DFT results

| crystal | case | method | remark | result |
|---|---|---|---|---|
| bare α-Al2O3(0001) | reaction AlCl3(CH3CN)* + 3 H* (on O) → Al vacancy holding 3 H + AlCl3(CH3CN)(g) at a top Al atom (originally bonded to 3 O), 1.37 nm² cell | RPBE//r2SCAN+rVV10 | not checked against measurements; a state may be metastable | E_des of the etch product 1.18 eV |
| rutile SnO₂ | point defect Ir_Sn, minimum-energy configuration at every charge state | r2SCAN | not checked against measurements | E(0/+) - E_VBM 1.13 eV; dε(+1/0)/dP, referenced to the VBM 8 meV/GPa; shift per unit pressure of the (+1/0) trap depth measured from the conduction band edge, EC − ET 46 meV/GPa |
| otherwise clean Ge(001)-2×1 | reaction GaCH3* → Ga* + CH3* (decomposition of an adsorbed fragment; the group's CH3 moves to a surface Ge atom that is three or more bonds from its site) bridging neighbouring atoms of two dimers in one row (Ge and Ge), 2.56 nm² cell | r2SCAN+rVV10 | this method missed its lab check on barriers | forward activation energy 0.72 eV; activation energy of the reverse reaction 1.02 eV |
| C-type Y₂O₃ | Hf_Y-Al_Y pair, charge -1, on the Y site with 6 O at 2.25 to 2.33 Å and the Y site with 6 O at 2.28 Å, atom: Hf with 6 O at 1.97 to 2.21 Å, part of the defect | PBEsol ΔSCF on r2SCAN geometries | such values missed their lab check, which had only other elements; the frozen core may make Hf's shifts 10 to 20% too large | Hf 4f core-level shift with respect to Hf_Y in the +1 charge state -1.04 eV |
| interstitial H in amorphous In-Sn oxide (In:Sn = 1:1) | mean over sites | HSE06 | a learned potential made the glass; not checked against measurements; some of its traps are shallow in r2SCAN, and may ionise in a larger cell | hydride-to-hydroxyl conversion energy at charge -1 with two electrons trapped beside the OH -1.15 eV |
| gas-phase reaction SiClI₃ + HI → SiI₄ + HCl | - | ωB97X-D3(BJ) | - | reacting Si-Cl bond length in reactant 1 2.03 Å; Si-Cl Mayer BO (reacting bond, reactant 1) 1.24; Hirshfeld partial charge on the Si atom of the first reactant 0.20 e; second reactant's reacting H–I bond length 1.61 Å; Mayer bond order (MBO) of the reactive H–I bond in the second reactant 0.99 |
| interstitial C near the interface of nitrided SiO2 on the polar faces of 4H-SiC | 5.6 Å into the amorphous SiO2 from interface 2, the C face, (000-1), of 4H-SiC against nitrided SiO2, bonded to 2 O + 1 Si at charge +2, bonded to 1 O + 2 Si at charge -2, Fermi level at the VBM of 4H-SiC, against graphite | HISS | one site in one model; includes a wider rearrangement of the stack; its rebonding leaves an atom further out short of a bond; involves a charge that breaks a bond of the interface's own; not converged with the cell's size; not checked against measurements | formation energy (q = -2) 10.75 eV |
| adsorbed tungsten cluster of 4 atoms on clean monoclinic ZrO₂(1̄11) | prior to any reaction with the substrate | PBEsol | the same calculation in r2SCAN+rVV10 missed its lab check | energy difference between heaped or upright and flat-lying structures (former minus latter) 0.03 eV |